Ac4Se3STe2 (Cm) by HSE => excess enthalpy over a mechanical mixture of P-3m1 Ac2S2Te and P-3m1 Ac2Se2Te 6.037 meV per atom, orientationally averaged effective hole mass (harmonic average) 0.439 m_0